Simulation summary

With HSE06 hybrid DFT, we obtain for PtTiS₄ (P3m1) a calculated least direct gap of 1.26 eV and a calculated band gap with spin-orbit coupling of 0.97 eV.
Calculations on PbHfO₄ (111̄) (P2/c) with r2SCAN meta-GGA yield a surface energy of 1.13 J/m².
Calculations on LiCaAlN₂ (101) (P2/m) with r2SCAN meta-GGA (remark: may be polar) yield a surface energy of 1.49 J/m².
Calculations on ScNi₄Si (110) (Cmmm) with RPBE yield an adsorption energy of whole N2 in RPBE of -1.24 eV.